Computed values

CuAg8 [R-3, rhombohedral] by r2SCAN meta-GGA => formation energy from the elements 0.04 eV per atom
diplatinum silicide [P31m, trigonal] by DFT-LDA => density of states within about 0.4 eV of the Fermi energy 0.217 states/eV per atom
Cs2AsF5 [I4mm, tetragonal], (100) surface, t_film = 6.6 Å by DFT (PBEsol) => surface energy γ 0.15 J m⁻²
In3GaPAs3 [Cm], (010) surface, 4.2 Å film by DFT (PBEsol) => calculated minimum direct band gap 1.751 eV
TlRbS [R3m, rhombohedral], point defect Tl(Rb)^{0}, 36-atom cell, μi = μi(pure element) by HSE06 hybrid DFT => formation enthalpy 1.10 eV
Sc5Pd4Au [P4/mmm], neutral Sc vacancy (site 2 of 3), 40-atom cell by DFT (PBEsol) => density of states within about 0.4 eV of the Fermi energy 0.724 states/eV per atom
PbGeSn4S4TeSe [Cm, monoclinic] by mBJ => hole effective mass mh* harmonically averaged over directions 0.308 m0
RuGeSi [P4/nmm, tetragonal], (001) surface, t_film = 5.4 Å by HSE06 hybrid DFT (remark: doubtful: it includes the strain energy of another functional's geometry) => surface energy γ 1.23 J m⁻²
Cd6SeTe5 [P1, triclinic], point defect O(i)^{0}, 24-atom cell, μi = μi(pure element) by DFT (PBEsol) => formation enthalpy -0.20 eV
GeSbSe [C2/m, monoclinic], isolated sheet, 2-layer stack by HSEsol => EA 4.20 eV
CoRh5 [P-3m1, trigonal], (10-10) surface, t_film = 6.9 Å by r2SCAN meta-GGA (remark: doubtful) => surface energy γ 2.44 J m⁻²
Sc3Ir2CoSn3 [P-62m], neutral Sn vacancy, 27-atom cell by HSE12s => density of states within about 0.4 eV of the Fermi energy 0.287 states/eV per atom, spin polarisation in the vicinity of the Fermi level 8.08 %, total magnetization of the cell 4.663 μ_B, maximum local spin moment 1.956 μ_B
Zn5CuIr2 [I4/mmm, tetragonal], point defect Pd(Ir), 1 out of 8 by HSE06 hybrid DFT => density of states within about 0.4 eV of the Fermi energy 0.276 states/eV per atom
Ti3Ni4Ge2SnSi [Imm2, orthorhombic] by SevenNet-l3i5 (machine-learned potential) => Hill-averaged shear modulus GH 30.59 GPa, VRH-averaged elastic modulus E 86.18 GPa, maximum zone-centre phonon frequency ω_max of the modelled cell 372.6 cm⁻¹, Poisson's ratio (Hill) 0.409, longitudinal sound velocity vl (polycrystalline) 5.332 km/s, transverse wave speed cT in a polycrystalline solid 2.095 km/s
LaAg2Zn [R-3m], (10-10) surface, 7.9 Å film by HSEsol+SOC => E_vac − EF 3.28 eV
Ga5In3Se5S3 [P3m1, trigonal] by PBEsol+D3(BJ) => calculated width of the largest electronic gap close to EF 0.740 eV, calculated energy gap between occupied and unoccupied states 0.740 eV
Ba4SbS2 [Cmcm] by PET-OMat-S (machine-learned potential) (remark: without LO-TO splitting) => highest-frequency Γ mode without LO–TO splitting 196 cm⁻¹
HgCdSe2 [I-42d, tetragonal], point defect Br(Se), 1 out of 16 by r2SCAN meta-GGA => substitution energy 0.02 eV
AlAg6 [I4/mmm, tetragonal] by vdW-DF3-opt2 (remark: doubtful: it includes the strain energy of another functional's geometry) => formation energy from the elements -0.03 eV per atom
ZnRh4Zr2Sc [R-3m, rhombohedral], point defect Hg(Zn), 1 out of 4 by HSE06 hybrid DFT => density of states within about 0.4 eV of the Fermi energy 0.418 states/eV per atom
AlAu [P-6m2, hexagonal], point defect In(Al), 5.56% In doping by DFT (PBEsol) => density of states within about 0.4 eV of the Fermi energy 0.299 states/eV per atom
Sr3BaO4 [Cmmm, orthorhombic], point defect Y(Ba), 1 out of 4 by r2SCAN meta-GGA => unit-cell parameter a 7.357 Å, unit-cell edge length b 10.41 Å, c-axis length 3.687 Å, ⟨d⟩ from the doped site to its 6 NNs 2.368 Å, relative variation of the volume per atom -3.011 %
Co2RhIr [I-4m2, tetragonal], (100) surface, t_film = 3.6 Å by r2SCAN meta-GGA => E_vac − EF 4.76 eV
MgLa2CBi [P4/mmm, tetragonal], point defect In(Mg), 1 out of 6 by r2SCAN meta-GGA => substitution energy 0.47 eV